DFT results

r2SCAN on r2SCAN+rVV10 geometries run on slab model of the orthorhombic Pca21 Hf0.5Zr0.5O2 (100) surface (free-standing, 4 cation layers), clean slab, c as the polar axis, Hf layers alternating with Zr layers (remark: not checked against measurements) finished: relative energy of the parent bulk polymorph, referenced to bulk monoclinic P21/c = 54.6 meV per cation